substitutional carbon (C_O) with additional hydrogen near the a-Al2O3/a-InGaZnO4 heterointerface, 0.1 Å from interface 2 on the amorphous InGaZnO4 side
functional: TASK
remark: one site in one model; a metastable level in HSE06; the glass itself may hold the carrier; the passivant doesn't stay bonded at the defect; includes a wider rearrangement of the stack; an unsure charge correction; its depth differs with its charge; the same calculation in HSE06 missed its lab check
E(+5/+4) − EV, with EV of amorphous InGaZnO4: 2.16 eV

N on O's site near the interface of amorphous SiO2 on amorphous InGaZnO4, 6.5 Å into the amorphous InGaZnO4 from interface 1, at a site bonded to 1 Ga + 1 In + 1 Zn
functional: HISS
remark: one site in one model; a metastable level in HSE06; the same calculation in HSE06 missed its lab check
E(0/-1) − EV, with EV of amorphous InGaZnO4: 2.45 eV